{"formula": "reaction MoO2Cl2(g) + H2O(g) → Mo(s) + 3/2 O2(g) + 2 HCl(g)", "xc": "RPBE//rev-vdW-DF2", "remark": "this method missed its lab check, putting depositions too far uphill", "electronic energy change of the reaction, ΔE [eV]": 7.83, "ΔG_rxn (200 °C, each gas at 1 bar) [eV]": 6.73, "ΔG_rxn (300 °C, each gas at 1 bar) [eV]": 6.55, "ΔG_rxn (400 °C, each gas at 1 bar) [eV]": 6.36}
{"formula": "reaction Ru(C6H6)(tmm)(g) + 4 CH3CH(CH3)OH(g) → Ru(s) + 4 CH3C(CH3)O(g) + 5 C2H4(g)", "case": "tmm: trimethylenemethane", "xc": "r2SCAN+rVV10//rev-vdW-DF2", "remark": "this method missed its lab check, putting depositions too far uphill", "electronic energy change of the reaction, ΔE [eV]": 2.88, "ΔG_rxn (200 °C, each gas at 1 bar) [eV]": -1.21, "ΔG_rxn (300 °C, each gas at 1 bar) [eV]": -1.97, "ΔG_rxn (400 °C, each gas at 1 bar) [eV]": -2.71}